Calculated properties

Calculations on Mg7Ti10N18 (space group C2) with r2SCAN meta-GGA yield a ΔH_f of -1.57 eV/atom. With r2SCAN meta-GGA, we obtain for NaTaN2 (space group P-62m) a ΔH_f of -1.01 eV/atom.